| Crystal | Symmetry | Case | Functional | Remark | Result |
|---|---|---|---|---|---|
| GaInO$_{4}$Zn | #10 | zinc-site vacancy (V$_\text{Zn}$), Ga and Zn ordered in rows, charge +1, spin 1/2, about C1 symmetry, nucleus: Zn with 5 O at 1.95 to 2.21 Å, 2.87 Å from the atom with the most spin | PBEsol on HSE06 geometries | the state is in doubt | eQV_zz/h (⁶⁷Zn) 29.2 MHz; net spin within the atom's Voronoi cell 0.019 electrons |
| the gas-phase ion-pair formation e⁻ + SiHFClBr → SiHFCl⁺ + Br⁻ + e⁻ | - | - | B2GP-PLYP-D3(BJ)//ωB97X-D3(BJ) | not checked against measurements | thermodynamic energy threshold E$_{thr}$ at 0 K 8.82 eV |
| bare Ru(0001) versus amorphous Ta2O5 with 4.7 OH per nm² | - | initial uptake of bis(acetylacetonato)dicarbonylruthenium with no inhibitor, precursor at 10 Pa | transition-state theory on optB88-vdW//r²SCAN+rVV10 (no better than guessing on published processes) | r2SCAN+rVV10 missed its lab check on sticking probabilities; first steps on ideal surfaces, not a film's selectivity; one patch of a glass that a learned potential made; the slab has a lower form; this approach missed its lab check on selectivity; uptake on Ru(0001) may be too high; uptake on Ta2O5 may be too low | log10[uptake rate on Ru(0001) / uptake rate on Ta$_{2}$O$_{5}$] at 150 °C 0.0; log10[uptake rate on Ru(0001) / uptake rate on Ta$_{2}$O$_{5}$] at 350 °C 4.4 |
| amorphous oxide with a metal composition of In:Ga:Zn = 1:3:6 | - | metal with a share of the trapped electrons at interstitial H (charge -1; with two electrons trapped on metals) | LAK on r²SCAN geometries | such values missed their lab check, which had only other elements; a learned potential made the glass; some sites may ionize in a larger cell; some sites include a lasting rearrangement of the glass; most sites are probably less stable than at charge +1 | absolute value of C_Q(¹¹⁵In), averaged over 11 In-occupied sites 279 MHz; smallest absolute ¹¹⁵In quadrupole coupling constant C_Q among 11 sites where the atom is In 78 MHz; maximum magnitude of the ¹¹⁵In quadrupolar coupling constant C_Q over 11 In sites 441 MHz; spread (1 s.d.) in the absolute value of the nuclear quadrupole coupling constant C_Q of ¹¹⁵In among 11 sites where the atom is indium 111 MHz |
| the gas-phase oxidative addition Co(CO)2(NO) + CH3CH2I → Co(C2H5)I(CO)2(NO) | - | - | ωB97X-D3(BJ) | spin-contaminated; the path may end in a higher isomer of the product | d(C–I) of the broken bond in the product 4.57 Å; residual C···I Mayer bond order in the product after cleavage of that bond 0.05; newly formed Co–C bond distance in the product 2.01 Å; Mayer bond order of the new Co-C bond in the product 0.92; newly formed Co–I bond distance in the product 2.56 Å; Mayer bond order of the new Co-I bond in the product 0.86 |
| δ-ZnCl$_{2}$(100) surface | - | top Zn atom (originally bonded to 4 Cl) carrying 2 CH3 (the surface has 2 Cl fewer), cell area 1.82 nm² | r²SCAN+rVV10 | a state may be metastable | Bader charge of the Zn atom 1.04 e; total ligand charge by Bader partitioning -0.75 e; outward displacement of the Zn atom 0.26 Å; minimum Zn-surface bond length 2.33 Å; remaining back-bond count of the Zn atom to the surface 2 |
| reaction Mo(acac)* + O* → Mo(CH3C(O)CC(CH3)O)* + OH* on Mo(110) | - | acac: acetylacetonate | r²SCAN+rVV10//rev-vdW-DF2 | the same calculation in rev-vdW-DF2 missed its lab check; the barrier may be far too high, as the path may not begin at the reactant's lowest pose | barrier height from the separately adsorbed reactants 1.76 eV |
| amorphous oxide with a metal composition of In:Ga:Zn = 2:1:1 | - | O atom (bonded to 3 In and 1 Ga at 2.01 to 2.27 Å), quenched structure 4, no defects | LAK on r²SCAN geometries | such values missed their lab check; a learned potential made the glass; the sign means little, as η is near 1 | ¹⁷O quadrupolar coupling constant C_Q -1.95 MHz |
| gaseous SiCl3(OH) | - | name: trichloro(hydroxy)silane | CCSD(T)//ωB97X-D3(BJ) | not checked against measurements | first vertical ionization energy 11.93 eV; IP_ad 11.32 eV; adiabatic electron affinity (EA_a) 0.36 eV; negative-ion vertical detachment energy 2.70 eV |
| Si(100)-(2×1), with one H on each dimer atom | - | band of the Si-H stretch of SiH bonded to three Si (2 modes per cell) at the reacting site before the step Si-H* + MoO2Cl2 → Si-MoO2Cl* + HCl, 1.2 nm² cell | PBEsol | - | intensity-weighted mean harmonic frequency 2095 1/cm |
| CoSi2 | Fm-3m | fluorite-type structure, under a constant hydrostatic pressure of 4 GPa, in shear on (001) along [110], other stresses relaxed, stress and strain counted from the hydrostatic state | r2SCAN | - | strain along the plane normal under 1.4% shear 0.0 %; strain along the plane normal under 3.5% shear -0.1 %; strain along the plane normal under 7% shear -0.4 %; strain along the plane normal under 10.5% shear -0.9 % |
| AsGa | - | gallium-site vacancy (V$_\text{Ga}$), charge -1, spin 1, about C3v symmetry, nucleus: As with 3 Ga at 2.43 Å, 3.63 Å from the atom with the most spin | HSE06 | probably depends on the cell's size | net spin within the atom's Voronoi cell 0.019 electrons; net s-electron spin within the atom's projector augmented-wave sphere -0.001 electrons; local p-channel spin population (PAW-sphere projection) 0.009 electrons; d-projected spin magnetization within the atom's PAW sphere 0.002 electrons |